First-principles data

BiIn2LiSSe (space group No. 44) by optB88-vdW => energy of mixing from LiIn2BiSe2 and LiIn2BiS2 in the I-4m2 structure 2.239 meV/atom